Calculated properties

| Formula | Symmetry | Case | Functional | Remark | Smallest-magnitude principal value of the ¹⁷O hyperfine tensor [MHz] | Intermediate-magnitude principal value of the ¹⁷O hyperfine tensor [MHz] | ¹⁷O HFC principal value Aii (greatest in magnitude) [MHz] | Core contribution to the ¹⁷O Fermi contact term [MHz] |
|---|---|---|---|---|---|---|---|---|
| polar orthorhombic hafnium dioxide | Pca2_1 | N–Ti complex (N_O–Ti_Hf), charge 0, spin 1/2, on the O site with 3 Hf at a mean 2.10 Å, about C1 symmetry, nucleus: O with 3 Hf at 2.04 to 2.15 Å, 2.86 Å from the atom with the most spin | HSE | this charge is never the stable one; the electron may be partly the host's own | -3.76 | -3.83 | -13.1 | 2.31 |